rutile HfO$_2$ was studied in vdW-DF-C09 (remark: doubtful: it includes the strain energy of another functional's geometry), where its formation energy equals -3.75 eV/atom. Measurements on HfO2 (monoclinic, P21/c) find a formation enthalpy of -1144.7 kJ/mol (298 K).

PdSeS (Pca21) was studied in PET-MAD-S 1.6 (machine-learned potential) (remark: doubtful: it relaxed to a cell whose proportions differ from the given one's by over 8%), where its formation energy equals -0.35 eV/atom.

SnPbSi$_4$Ge$_6$ (Pm) was studied in PET-OMAD-S (machine-learned potential), where its formation energy equals 0.10 eV/atom.

Within SevenNet-l3i5+D3(BJ) (machine-learned potential), Ba2Sr3Ta2Nb2O15 (P3m1) is found to have a formation energy of -3.01 eV/atom.

Cu$_2$InAlO$_4$ (P2/m) was studied in DFT-LDA, where its formation energy equals -1.79 eV/atom.

PdPtSn8 (C222) was studied in r²SCAN (remark: doubtful: it includes the strain energy of another functional's geometry), where its formation energy equals -0.18 eV/atom.

A nanosheet of gamma-GaSe (R3m) (1 layer) was studied in PBE+D3 (remark: doubtful: it includes the strain energy of another functional's geometry), where its formation energy equals -0.54 eV/atom.

CuAl2-type Zr$_2$Rh was studied in DFT-LDA (remark: doubtful: it includes the strain energy of another functional's geometry), where its formation energy equals -0.56 eV/atom.

Within SevenNet-l3i5 (machine-learned potential), Co$_8$IrAg$_2$Cu (Pm) is found to have a formation energy of 0.16 eV/atom.

TaMoCN (P3m1) was studied in GGA-PBE, where its formation energy equals -0.44 eV/atom.

K2ReICl5 (I4mm) was studied in RPBE (remark: doubtful: it includes the strain energy of another functional's geometry), where its formation energy equals -1.30 eV/atom.

Within TPSS, a sheet of BiSbSe2Te (R-3m) (1 layer) (remark: doubtful: it includes the strain energy of another functional's geometry) is found to have a formation energy of -0.27 eV/atom.

A nanosheet of TiSn$_2$S$_3$Se$_3$ (R3) (1 layer) was studied in DFT-LDA (remark: doubtful: it includes the strain energy of another functional's geometry), where its formation energy equals -0.63 eV/atom.

Sn$_2$PtS$_5$Se (P3m1) was studied in DFT-LDA (remark: doubtful: it includes the strain energy of another functional's geometry), where its formation energy equals -0.47 eV/atom.

ZrTi$_2$N$_3$ (P-3m1) was studied in GGA-PBE, where its formation energy equals -1.70 eV/atom.

Within PET-OMat-S (machine-learned potential), a nanosheet of 1T-TiSe$_2$ (P-3m1) (1 layer) (remark: doubtful: it includes the strain energy of another functional's geometry) is found to have a formation energy of -1.11 eV/atom.

rutile MgF2 (P42/mnm) was studied in DFT-LDA, where its formation energy equals -3.82 eV/atom. As measured, MgF2 (P42/mnm) has a formation enthalpy of -1124.2 kJ/mol (sellaite, 298 K).

In$_3$Ga$_2$N$_5$ (Cm) was studied in PET-OMAD-S (machine-learned potential), where its formation energy equals -0.21 eV/atom.

Within GGA-PBEsol, RbK2AuO (rubidium potassium gold oxide) (P4/mmm) is found to have a formation energy of -0.67 eV/atom.

Within optB86b-vdW, Ta$_2$AsP (Imm2) (remark: doubtful: it includes the strain energy of another functional's geometry) is found to have a formation energy of -0.74 eV/atom.

α-SnO (P4/nmm) was studied in r²SCAN (remark: doubtful: it includes the strain energy of another functional's geometry), where its formation energy equals -1.43 eV/atom. Experiment gives it a formation enthalpy of -280.7 kJ/mol (298 K).

SnSi3O8 (C2/m) was studied in RPBE (remark: doubtful: it includes the strain energy of another functional's geometry), where its formation energy equals -1.99 eV/atom.

Within optB88-vdW, ScSbSTe$_2$ (R3m) is found to have a formation energy of -0.89 eV/atom.

A nanosheet of HfSnSe$_4$ (C2/m) (1 layer) was studied in optB86b-vdW (remark: doubtful: it includes the strain energy of another functional's geometry), where its formation energy equals -0.72 eV/atom.